Al5C3N [P63/mmc]
functional: HSE06 hybrid DFT
least vertical distance from the electrons' band to the next, near its edge, in HSE06, up to 5 eV: 0.06 eV

tetragonal Pt$_2$BeS$_3$ [I-4m2], carriers: both
functional: HSE06 hybrid DFT
least vertical distance from the electrons' band to the next, near its edge, in HSE06, up to 5 eV: 1.47 eV
hole mass in HSE06, in the lightest direction: 0.67 mₑ
assured density-of-states mass of the holes in HSE06: 2.03 mₑ
complexity factor of the holes in HSE06: 2.9
assured complexity factor of the holes in HSE06: 2.9
least vertical distance from the holes' band to the next, near its edge, in HSE06: 0.18 eV

BaMgCdAs2 [Cmme], carriers: both
functional: HSE06 hybrid DFT
least vertical distance from the electrons' band to the next, near its edge, in HSE06, up to 5 eV: 0.37 eV
hole mass in HSE06, in the lightest direction: 0.11 mₑ
hole mass in HSE06, in the heaviest direction: 1.14 mₑ
assured density-of-states mass of the holes in HSE06: 0.47 mₑ
complexity factor of the holes in HSE06: 2.3
assured complexity factor of the holes in HSE06: 2.3

γ-In$_2$Se$_3$
functional: HSE06 hybrid DFT
least vertical distance from the electrons' band to the next, near its edge, in HSE06, up to 5 eV: 0.57 eV

CsInTe2 [I-4m2], carriers: both
functional: HSE06 hybrid DFT
least vertical distance from the electrons' band to the next, near its edge, in HSE06, up to 5 eV: 1.35 eV
hole mass in HSE06, in the lightest direction: 0.68 mₑ
hole mass in HSE06, in the heaviest direction: 4.19 mₑ
assured density-of-states mass of the holes in HSE06: 0.91 mₑ
complexity factor of the holes in HSE06: 1.0
assured complexity factor of the holes in HSE06: 1.0

InSiPS [Cmc21]
functional: HSE06 hybrid DFT
least vertical distance from the electrons' band to the next, near its edge, in HSE06, up to 5 eV: 0.45 eV
limited density-of-states mass of the electrons in HSE06: 0.57 mₑ

2H-MoSe2 [P63/mmc]
functional: HSE06 hybrid DFT
least vertical distance from the electrons' band to the next, near its edge, in HSE06, up to 5 eV: 0.62 eV
limited density-of-states mass of the electrons in HSE06: 1.79 mₑ

half-Heusler IrTaGe
functional: HSE06 hybrid DFT
least vertical distance from the electrons' band to the next, near its edge, in HSE06, up to 5 eV: 0.95 eV